Computed values

YFe2O4 (P2/m), Ga_Fe, sublattice concentration 1/8
functional: DFT-HSE06
total spin magnetic moment of the cell: 5 μ_B